Calculated properties

We ran DFT-r2SCAN on the (11-20) surface of Hf3N (R-3c) (11.0 Å film) and found that its theoretical E_g is 0.0 eV.

When a neutral Co vacancy in HfCoAs (Pnma) (24-atom cell) is calculated with HISS, the DOS within ~0.4 eV of E_F is 0.263 states/eV per atom.

When a neutral Ga-on-Zr antisite (site 3 of 4) in Zr8Ga4CN3 (P-3m1) (48-atom cell) is calculated with DFT-r2SCAN, the mean radial displacement of the defect's first coordination shell (positive outward) is 0.146 angstrom and the maximum host-atom displacement is 0.399 angstrom.

We ran DFT-r2SCAN on the (10-10) face of hexagonal calcium nickel aluminum silicide (Ca3NiAl3Si2) (P-62m) (5.9 Å film) and found that its surface energy per unit area is 1.2 J m⁻².

When P substituting for Se (next to 4 Cd) in BeCd4Se5 (I-4) (1 in 15) is calculated with AM05 (remark: doubtful), the net magnetic moment of the simulation cell (spin only) is 0.005 μ_B and the largest atomic spin magnetic moment is 0.001 μ_B.

We ran DFT-r2SCAN on the (100) surface of Y2ScAu (Imm2) (5.4 Å film) and found that its mean distance to the closest neighbouring atom is 2.926 angstrom, its slab thickness between the outermost nuclei is 3.745 angstrom and its min. internuclear distance is 2.652 angstrom.

When the V_P^{×} defect (site 2 of 5) in monoclinic P5Sb (Cm) (60-atom cell, Sb-rich) is calculated with rVV10, the ΔE_f is 1.3 eV.

When the Nb_Ti defect (site 2 of 2) in rhombohedral titanium aluminum nitride (Ti2AlN) (R3m) (1 in 14) is calculated with r²SCAN+SOC, the DOS within ~0.4 eV of E_F is 0.406 states/eV per atom.

When tetragonal BGaP2 (P-4m2) is calculated with TASK, the theoretical largest energy gap near the Fermi level is 0.871 eV and the theoretical electronic gap between occupied and empty levels is 0.871 eV.

When a neutral Mg vacancy (site 2 of 2) in Mg2ZrSnO6 (R3) (40-atom cell, from the pure elements) is calculated with LAK (remark: doubtful: it includes the strain energy of another functional's geometry), the ΔE_f is 9.1 eV.

We ran SG4 on triclinic tantalum rhenium silicide (Ta9Re2Si16) (P1) (far pair) and found that its DOS within ~0.4 eV of E_F is 0.392 states/eV per atom.

We ran PET-OMat-S (machine-learned potential) on In3B2PAs4 (Imm2) (remark: without LO-TO splitting) and found that its ω_max(Γ) is 547 cm⁻¹.

When the In_Au defect in orthorhombic Au-Cu-Al compound AuCuAl (Ama2) (1 in 12) is calculated with optPBE-vdW (remark: doubtful: it includes the strain energy of another functional's geometry), the substitutional energy is 1.1 eV.

We ran DFT-HSE06 on rhombohedral yttrium lutetium scandium oxide (YLuSc2O6) (R3) and found that its theoretical largest energy gap near the Fermi level is 6.291 eV and its theoretical electronic gap between occupied and empty levels is 6.291 eV.

When orthorhombic AsCu2K4Sb (Amm2) is calculated with DFT-HSE06, the mean atomic volume is 31 Å³/atom.

When the V_In^{×} defect (site 1 of 2) in monoclinic CdIn2S2Se2 (C2) (35-atom cell) is calculated with PBEsol+D3(BJ), the net magnetic moment of the simulation cell (spin only) is 1 μ_B and the largest atomic spin magnetic moment is 0.207 μ_B.

When the Pd_Ni defect in tetragonal Fe-Co-Pt-Ni compound Fe6Co3PtNi2 (P4/mmm) (12.5% Pd) is calculated with DFT-PBEsol, the DOS within ~0.4 eV of E_F is 0.969 states/eV per atom, the spin polarisation in the vicinity of the Fermi level is -54.03 %, the net magnetic moment of the simulation cell (spin only) is 90.34 μ_B and the largest atomic spin magnetic moment is 2.772 μ_B.

We ran DFT-HSE06 on the Sn_Ga defect (site 2 of 3) in monoclinic Al5As7Ga3Sb (Cm) (1 in 6) and found that its theoretical largest energy gap near the Fermi level is 1.428 eV and its theoretical electronic gap between occupied and empty levels is 0.000 eV.

When the V_Se^{×} defect (site 5 of 5) in trigonal Cd8Se5Te3 (P3m1) (48-atom cell) is calculated with DFT-HSE06, the theoretical largest energy gap near the Fermi level is 1.035 eV and the theoretical electronic gap between occupied and empty levels is 1.035 eV.

We ran DFT (LDA) on C substituting for P (9-fold site) in TiIrP (P31m) (1 in 9) (remark: doubtful: it includes the strain energy of another functional's geometry) and found that its substitutional energy is 3.3 eV.

We ran r²SCAN+D3(BJ) on the (10-10) face of trigonal Sc-Pd-Al compound Sc2Pd3Al (P-3m1) (7.8 Å film) and found that its DOS within ~0.2 eV of E_F is 0.624 states/eV per atom.

We ran DFT-r2SCAN on a film, in (110) orientation, of Y-Pd-Sn compound YPd2Sn (about 7 Å thick, with Rh for the outermost Pd) and found that its work function Φ is 3.8 eV.

When the V_Zn^{×} defect (next to 4 Se) in tetragonal CdS2Se2Zn3 (P-4m2) (32-atom cell, from the pure elements) is calculated with DFT-PBEsol, the ΔE_f is 3.3 eV.

We ran r²SCAN+rVV10 on a 2D form of monoclinic MoS2TaTe2 (Pm) (1 layer) and found that its theoretical E_g is 0.0 eV.